{"formula": "Pu2C3-type diyttrium tricarbide", "xc": "rev-vdW-DF2", "computed bandgap energy [eV]": 0.00, "experiment": "band gap = 0 eV (Pu2C3 type, a metal, no gap)"}
{"formula": "triclinic BiRh4P3S4", "sg": "P1, No. 1", "case": "ordering with P1 symmetry, 42% of pairs unlike", "xc": "B3PW91", "computed bandgap energy [eV]": 2.03}
{"formula": "monoclinic Co2Ti5", "sg": "C2/c, No. 15", "case": "-1% [010] uniaxial strain", "xc": "HSE06", "computed bandgap energy [eV]": 0.00}
{"formula": "TaTiCo10", "sg": "Pmmm", "xc": "PBEsol+SOC", "computed bandgap energy [eV]": 0.00}